{"formula": "a-InZnO (In:Zn = 1:5)", "case": "Zn atom (bonded to 3 O and 1 H; to 4 O without the defect; 1.81 Å from the defect) at an O vacancy holding one H (charge -1; as H on metal; the missing O was bonded to 2 In and 2 Zn; nearest metals Zn at 1.8 Å, Zn at 2.0 Å, In at 2.3 Å, In at 2.7 Å and Zn at 3.4 Å)", "xc": "LAK on r2SCAN geometries", "remark": "such values missed their lab check; a learned potential made the glass; it may ionize in a larger cell; metals trap two of the electrons, and in HSE06 such forms are almost never as stable as charge +1", "⁶⁷Zn quadrupolar coupling constant C_Q [MHz]": 24.1}
{"formula": "amorphous Ga-Zn oxide (Ga:Zn = 1:1)", "case": "Zn atom (bonded to 5 O; 3.91 Å from the defect) at an O vacancy holding one H (charge -1; as H on metal; the missing O was bonded to 2 Ga and 2 Zn; nearest metals Ga at 1.7 Å, Zn at 2.1 Å, Ga at 2.3 Å, Zn at 2.4 Å and Zn at 2.8 Å)", "xc": "LAK on r2SCAN geometries", "remark": "such values missed their lab check; a learned potential made the glass; it may ionize in a larger cell; metals trap two of the electrons", "⁶⁷Zn quadrupolar coupling constant C_Q [MHz]": 13.3}
{"formula": "a-InZnO (In:Zn = 1:3)", "case": "Zn atom (bonded to 5 O; 2.73 Å from the defect) at an O vacancy with one H 2.2 Å away (charge -1; as H on metal; the missing O was bonded to 1 In and 3 Zn; the metals nearest to the vacant site are Zn at 1.6 Å, In at 1.9 Å, Zn at 2.1 Å, Zn at 2.2 Å and Zn at 3.2 Å)", "xc": "HSE06 on r2SCAN geometries", "remark": "such values missed their lab check; a learned potential made the glass; the structure isn't a minimum in HSE06; it may ionize in a larger cell; metals trap two of the electrons, and in HSE06 such forms are almost never as stable as charge +1", "⁶⁷Zn quadrupolar coupling constant C_Q [MHz]": 12.2}
{"formula": "a-InGaZnO (In:Ga:Zn = 1:3:6)", "case": "Zn atom (bonded to 5 O; 3.64 Å from the defect) at an O vacancy holding one H (charge -1; as H on metal; the missing O was bonded to 4 Zn; nearest metals Zn at 1.6 Å, Zn at 1.8 Å, Zn at 1.8 Å, Zn at 2.3 Å and Zn at 3.1 Å)", "xc": "LAK on r2SCAN geometries", "remark": "such values missed their lab check; a learned potential made the glass; metals trap two of the electrons, and in HSE06 such forms are almost never as stable as charge +1", "⁶⁷Zn quadrupolar coupling constant C_Q [MHz]": -18.3}
{"formula": "amorphous In-Zn oxide (In:Zn = 5:1)", "case": "Zn atom (bonded to 4 O; 3.11 Å from the defect) at interstitial H (charge -1; as H on metal; nearest metals In at 1.9 Å, In at 2.0 Å, In at 2.9 Å, Zn at 3.1 Å and Zn at 3.4 Å)", "xc": "LAK on r2SCAN geometries", "remark": "such values missed their lab check; a learned potential made the glass; usually not the lowest form at this charge; the sign means little, as η is near 1", "⁶⁷Zn quadrupolar coupling constant C_Q [MHz]": -22.0}
{"formula": "amorphous InGaZnO4 (cooled at 270 K/ps)", "case": "Zn atom (bonded to 3 O; to 5 O without the defect; 2.27 Å from the defect) at an O vacancy with one H 4.0 Å away (charge +1; as H on metal; the missing O was bonded to 1 In and 2 Zn; the metals nearest to the vacant site are Zn at 1.8 Å, In at 2.2 Å, Zn at 2.3 Å, In at 2.8 Å and Ga at 3.1 Å)", "xc": "LAK on r2SCAN geometries", "remark": "such values missed their lab check; a learned potential made the glass; includes a lasting rearrangement of the glass", "⁶⁷Zn quadrupolar coupling constant C_Q [MHz]": 49.0}
{"formula": "a-InZnO (In:Zn = 2:1)", "case": "Zn atom (bonded to 4 O at 1.89 to 2.02 Å), defect-free quenched configuration #4", "xc": "LAK on r2SCAN geometries", "remark": "such values missed their lab check; a learned potential made the glass", "⁶⁷Zn quadrupolar coupling constant C_Q [MHz]": 21.8}
{"formula": "amorphous In-Ga-Zn oxide (In:Ga:Zn = 5:1:6)", "case": "Zn atom (bonded to 4 O at 1.92 to 2.12 Å), defect-free, quenched sample 6", "xc": "LAK on r2SCAN geometries", "remark": "such values missed their lab check; a learned potential made the glass", "⁶⁷Zn quadrupolar coupling constant C_Q [MHz]": 41.0}
{"formula": "a-InGaZnO (In:Ga:Zn = 4:1:1)", "case": "Zn atom (bonded to 4 O; 4.00 Å from the defect) at an O vacancy (charge 0; the missing O was bonded to 4 In; nearest metals In at 1.8 Å, In at 2.1 Å, In at 2.2 Å, In at 2.8 Å and In at 3.5 Å)", "xc": "DFT-r2SCAN", "remark": "such values missed their lab check; a learned potential made the glass; includes a lasting rearrangement of the glass", "⁶⁷Zn quadrupolar coupling constant C_Q [MHz]": -21.8, "quadrupolar asymmetry": 0.89}
{"formula": "amorphous Ga-Zn oxide (Ga:Zn = 5:1)", "case": "Zn atom (bonded to 4 O at 1.97 to 2.09 Å), defect-free, quenched sample 8", "xc": "LAK on r2SCAN geometries", "remark": "such values missed their lab check; a learned potential made the glass", "⁶⁷Zn quadrupolar coupling constant C_Q [MHz]": 23.7}
{"formula": "amorphous Ga-Zn oxide (Ga:Zn = 1:2)", "case": "Zn atom (bonded to 4 O; 2.58 Å from the defect) at interstitial H (charge -1; as H on metal; nearest metals Zn at 1.7 Å, Zn at 1.8 Å, Zn at 1.9 Å, Zn at 2.6 Å and Zn at 3.3 Å)", "xc": "HSE06 on r2SCAN geometries", "remark": "such values missed their lab check; a learned potential made the glass; usually not the lowest form at this charge; the sign means little, as η is near 1", "⁶⁷Zn quadrupolar coupling constant C_Q [MHz]": -18.0}
{"formula": "a-GaZnO (Ga:Zn = 2:1)", "case": "Zn atom (bonded to 4 O at 1.91 to 2.09 Å), defect-free quenched configuration #8", "xc": "LAK on r2SCAN geometries", "remark": "such values missed their lab check; a learned potential made the glass", "⁶⁷Zn quadrupolar coupling constant C_Q [MHz]": 32.1}